Computed values

DFT (r2SCAN) predicts that SrCaO2 (space group R-3m) has an ab-plane hole mass of 1.4 m_0 and a hole mass parallel to the c-axis of 1.6 m_0. r2SCAN+rVV10 gives TlPbO2Br (space group P21/m) a mh* at 10° from [101] of 1.2 m_0, a hole effective mass along [010] of 2.3 m_0 and a hole effective mass at 24 degrees from the direction perpendicular to the bc plane of 11 m_0. r2SCAN+U shifted to the HSE06 gap predicts that NiHfAsO6 (space group P4_2nm) has an ordinary refractive index at 589 nm of 2.84 and a refractive index nc at 589 nm of 3.09. r2SCAN+U+rVV10 predicts that CsTlFeBr4 (space group P2_1/m) has an electron density-of-states effective mass of 16 m_0, an electron effective density of states (Nc) at room temperature of 1.6e+21 cm⁻³, a splitting between the lowest CB and the next like-spin CB of 0.00 eV, a hole mass of 37 m_0, a mdh* of 12 m_0 and a valence-band effective DOS at room temperature of 1e+21 cm⁻³. DFT (r2SCAN) gives Pd2ZnIn2 (space group P-3m1) an interband part of Im ε(ω) at a photon energy of 0.5 eV of 40, an interband part of Im ε(ω) at a photon energy of 0.75 eV of 19, an interband part of Im ε(ω) at a photon energy of 1 eV of 15, an interband part of Im ε(ω) at a photon energy of 1.25 eV of 9.9, an interband part of Im ε(ω) at a photon energy of 1.5 eV of 8.8 and an interband part of Im ε(ω) at a photon energy of 2 eV of 11. DFT (r2SCAN) gives V5Ga5Al2 (space group C2/m) an orbital-resolved DOS at EF for V 3d (eV⁻¹ per V atom) of 0.62, an orbital-resolved DOS at EF for Ga 4s (eV⁻¹ per Ga atom) of 0.051, an orbital-resolved DOS at EF for Ga 4p (eV⁻¹ per Ga atom) of 0.15 and an orbital-resolved DOS at EF for Al 3p (eV⁻¹ per Al atom) of 0.079. DFT (r2SCAN) gives Y2Rh5AgB2 (space group P4/mbm) an yttrium 4d occupation number per atom of 2.0, an occupied Y 4d band center relative to the Fermi level of -3.09 eV, a rhodium 4d occupation number per atom of 8.3, an occupied Rh 4d band center relative to the Fermi level of -2.71 eV, a silver 4d occupation number per atom of 9.8 and an occupied Ag 4d band center relative to the Fermi level of -4.53 eV. DFT (r2SCAN) gives Hf2CuP (space group P2_1/m) an unscreened free-carrier plasma energy ħω_p of 4.03 eV, an unscreened plasma energy (minimum over polarisation directions) of 2.53 eV, a lowest plasmon energy of 18.69 eV, an absorptance averaged over the solar spectrum in the opaque limit of 51 %, a T_lum (film thickness 10 nm) of 33 % and a bandwidth of hyperbolic dispersion of 0.00 eV. DFT (r2SCAN) predicts that Ag7IrF12 (space group P-1) (remark: metallic, and in good metals electrons carry most of the heat) has a bulk-to-shear modulus ratio of 5.29, a longitudinal sound velocity of 2.85 km s⁻¹, a sound velocity vT (shear mode) of 1.11 km s⁻¹, a vm of 1.26 km s⁻¹, a Debye characteristic temperature of 155 K and a lower limit of lattice thermal conductivity of 0.49 W/m-K. r2SCAN+U gives ScHfV2O6 (space group P1) a formation enthalpy of -3.18 eV/atom. hybrid DFT (HSE06) predicts that NaLa2USe6 (space group R3) has a calculated Eg^dir of 2.34 eV. hybrid DFT (HSE06) predicts that C8H20N6S2 (space group Cc) has a calculated Eg^dir of 4.72 eV and a calculated band gap including spin-orbit coupling of 4.70 eV.